Simulation summary

r2SCAN run on rhombohedral AuIn4Ni2 (10-11) in R-3m, #166, t_film = 7.2 Å finished: work function φ = 4.11 eV